Computed values

* gas-phase reaction CHCCCH → CHCCC + H: ωB97M-V//PBE0-D3(BJ) in PySCF reaction enthalpy at 298 K 540.6 kJ/mol
* gas-phase reaction GaMe2(NEtMe) → GaHMe2 + MeN=CHMe: r²SCAN-D4//PBE0-D3(BJ) (remark: not checked against measurements) reaction enthalpy at 298 K 124.1 kJ/mol
* gas-phase reaction Nb(NEtMe)5 → Nb(NHMe)(NEtMe)4 + C2H4: ωB97M(2)//PBE0-D3(BJ) (remark: not checked against measurements) reaction enthalpy at 298 K 76.0 kJ/mol
* gas-phase reaction Al(N(CH3)2)2(CH3O) → Al(N(CH3)2)(CH3N)(CH3O) + CH3: RPBE//PBE0-D3(BJ) (remark: not checked against measurements) reaction enthalpy at 298 K 309.5 kJ/mol
* gas-phase reaction TaCl5 → TaCl4 + Cl: RPBE//PBE0-D3(BJ) reaction enthalpy at 298 K 333.7 kJ/mol
* protonolysis reaction SiH$_{2}$I$_{2}$(g) + HCOOH(g) → SiH$_{2}$IOCHO(g) + HI(g): PBE0-D3(BJ)//ωB97X-D3(BJ) reaction enthalpy at 298 K 4.3 kJ/mol
* gas-phase reaction Rh(allyl)(chd) + H2 → RhH(chd) + propene, chd: 1,3-cyclohexadiene: ωB97M(2)//PBE0-D3(BJ) (remark: not checked against measurements) reaction enthalpy at 298 K 133.7 kJ/mol
* gas-phase reaction Si2H6 → SiH4 + SiH2: RPBE//PBE0-D3(BJ) (remark: the same calculation in ωB97M-V missed its lab check) reaction enthalpy at 298 K 217.3 kJ/mol
* the gas-phase reaction SiBr(CH3)3 → Si(CH2)(CH3)2 + HBr: CCSD(T)//PBE0-D3(BJ) (remark: not checked against measurements) reaction enthalpy at 298 K 318.3 kJ/mol
* gas-phase reaction Hf(MeCp)2(CH3)2 + Si(OH)2(OSiH3)2 → Hf(OSi(OH)(OSiH3)2)(MeCp)(CH3)2 + MeCpH, second reactant: a molecular model of a geminal silanol; surface modeled: silica; MeCpH: 1-methylcyclopentadiene: PW6B95-D3(BJ)//ωB97X-D3(BJ) (remark: not checked against measurements) reaction enthalpy at 298 K -11.2 kJ/mol
* the gas-phase reaction W((CH3)3CN)2(N(CH3)2)2 → W((CH3)3CN)(N(CH3)2)2 + (CH3)3CN: r²SCAN-D4//PBE0-D3(BJ) (remark: not checked against measurements; a species has a lower, rearranged form) reaction enthalpy at 298 K 515.4 kJ/mol
* the gas-phase protolysis Ir(EtCp)(chd) + N2H4 → Ir(NH2NH)(chd) + EtCpH, EtCpH: 1-ethylcyclopentadiene, chd: 1,3-cyclohexadiene: PW6B95-D3(BJ)//ωB97X-D3(BJ) (remark: the same calculation in ωB97M-V missed its lab check on transition metals' reaction enthalpies) reaction enthalpy at 298 K 159.7 kJ/mol
* gas-phase reaction BMe3 + NH3 → BMe2(NH2) + CH4: ωB97M(2)//PBE0-D3(BJ) (remark: not checked against measurements) reaction enthalpy at 298 K -129.2 kJ/mol
* gas-phase abstraction pathway from MoI$_{4}$ + H to MoI$_{3}$ + HI: r²SCAN-D4//ωB97X-D3(BJ) (remark: the same calculation in ωB97M-V missed its lab check on transition metals' reaction enthalpies) reaction enthalpy at 298 K -58.6 kJ/mol
* oxidative addition reaction Ni(PF$_{3}$)$_{3}$ + H$_{2}$ → NiH$_{2}$(PF$_{3}$)$_{3}$ in the gas phase: r²SCAN-D4//ωB97X-D3(BJ) (remark: the same calculation in ωB97M-V missed its lab check on transition metals' reaction enthalpies; a species has a lower, rearranged form) reaction enthalpy at 298 K -22.1 kJ/mol
* the gas-phase reaction TiF3 → TiF2 + F: optB88-vdW//PBE0-D3(BJ) reaction enthalpy at 298 K 646.0 kJ/mol
* gas-phase reaction TaCl5 + HF → TaFCl4 + HCl: PBE0-D3(BJ) reaction enthalpy at 298 K -24.5 kJ/mol, reaction entropy at 298 K and 1 bar 10 J/(mol K)
* gas-phase reaction SeEt2 + NH3 → SeEt(NH2) + C2H6: ωB97M-V//PBE0-D3(BJ) (remark: not checked against measurements) reaction enthalpy at 298 K 38.0 kJ/mol, Gibbs energy of reaction at 298 K and 1 bar 35 kJ/mol, Gibbs energy of reaction at 500 K and 1 bar 32 kJ/mol, Gibbs energy of reaction at 700 K and 1 bar 30 kJ/mol
* gas-phase reaction Si2Cl6 → SiCl4 + SiCl2: rev-vdW-DF2//PBE0-D3(BJ) (remark: not checked against measurements) reaction enthalpy at 298 K 127.7 kJ/mol
* gas-phase reaction MgMe2 + NH3 → MgMe(NH2) + CH4: PBE0-D3(BJ) (remark: not checked against measurements) reaction enthalpy at 298 K -71.0 kJ/mol, reaction entropy at 298 K and 1 bar -4 J/(mol K)
* gas-phase reaction Si(NMe2)3(NEtMe) → Si(NHMe)(NMe2)3 + C2H4: ωB97M(2)//PBE0-D3(BJ) (remark: not checked against measurements) reaction enthalpy at 298 K 83.8 kJ/mol
* gas-phase ligand-exchange reaction In(CH$_{3}$)$_{3}$ + SiH$_{2}$I$_{2}$ → In(CH$_{3}$)$_{2}$I + SiH$_{2}$ICH$_{3}$: CCSD(T)//ωB97X-D3(BJ) (remark: not checked against measurements) reaction enthalpy at 298 K -113.2 kJ/mol
* gas-phase reaction Ti(NHEt)(NMe2)3 → TiH(NMe2)3 + HN=CHMe: CCSD(T)//PBE0-D3(BJ) (remark: not checked against measurements) reaction enthalpy at 298 K 181.5 kJ/mol
* gas-phase reaction Hf(MeCp)2(CH3)2 + Si(NH2)4 → Hf(NHSi(NH2)3)(MeCp)2(CH3) + CH4, second reactant: a molecular model of an amino group; surface modeled: silicon nitride: r²SCAN-D4//ωB97X-D3(BJ) (remark: not checked against measurements) reaction enthalpy at 298 K -115.8 kJ/mol
* gas-phase protolysis Cu(Me-amd) + CH3OH → Cu(CH3O) + HMe-amd, HMe-amd: N,N'-dimethylacetamidine, Me-amd: N,N'-dimethylacetamidinate: r²SCAN-D4//ωB97X-D3(BJ) (remark: the same calculation in ωB97M-V missed its lab check on transition metals' reaction enthalpies) reaction enthalpy at 298 K 47.1 kJ/mol
* gas-phase reaction CH3NCCH2 → CH2CN + CH3: rev-vdW-DF2//PBE0-D3(BJ) reaction enthalpy at 298 K 237.3 kJ/mol
* gas-phase reaction CH2CHNH2 → CH2CH + NH2: optB88-vdW//PBE0-D3(BJ) (remark: not checked against measurements) reaction enthalpy at 298 K 422.9 kJ/mol
* gas-phase oxidative addition Ru(PhEt) + SiH2Cl2 → Ru(SiH2Cl)(PhEt)Cl, PhEt: ethylbenzene: ωB97M-V//ωB97X-D3(BJ) (ωB97X-V for some structures) (remark: this method missed its lab check on transition metals' reaction enthalpies) reaction enthalpy at 298 K -203.3 kJ/mol, Gibbs energy of reaction at 100 °C and 1 bar -131.0 kJ/mol, Gibbs energy of reaction at 200 °C and 1 bar -111.1 kJ/mol, Gibbs energy of reaction at 300 °C and 1 bar -91.4 kJ/mol, Gibbs energy of reaction at 400 °C and 1 bar -71.8 kJ/mol
* gas-phase reaction Al(iPr-amd)(C2H5)2 → Al(CH3CH(CH3)NC(CH2)NCH(CH3)CH3)(C2H5) + C2H6, iPr-amd: N,N'-diisopropylacetamidinate: r²SCAN-D4//PBE0-D3(BJ) (remark: not checked against measurements) reaction enthalpy at 298 K 137.7 kJ/mol
* gas-phase reaction VBr4 + NH3 → VBr3(NH2) + HBr: ωB97M(2)//PBE0-D3(BJ) (remark: not checked against measurements) reaction enthalpy at 298 K 49.2 kJ/mol
* gas-phase reaction HfCpCl3 + Si(OH)2(OSiH3)2 → Hf(OSi(OH)(OSiH3)2)Cl3 + CpH, second reactant: a molecular model of a geminal silanol; surface modeled: silica: PBE0-D3(BJ)//ωB97X-D3(BJ) (remark: not checked against measurements; the new group bends back onto the metal, which a surface may not allow) reaction enthalpy at 298 K 7.9 kJ/mol
* gas-phase reaction Zr(CH3O)(MeCp)2(CH3) → Zr(cyclo[C(CH2)CHCHCHCH])(MeCp)(CH3) + CH3OH: r²SCAN-D4//PBE0-D3(BJ) (remark: not checked against measurements) reaction enthalpy at 298 K 226.8 kJ/mol